Simulation summary

crystal	symmetry	functional	remark	electronic thermal conductivity LσT at room temperature (Wiedemann–Franz) [W/m-K]	ratio of bulk to shear moduli (K/G)	longitudinal speed of sound [km s⁻¹]	transverse acoustic velocity [km s⁻¹]	mean sound speed [km s⁻¹]	Debye temp. [K]	minimum lattice thermal conductivity [W/m-K]
cubic Ba2ZrNbO6	Fm-3m, no. 225	DFT-r2SCAN	metallic, and in good metals electrons carry most of the heat	43	1.81	6.84	3.86	4.29	526	1.4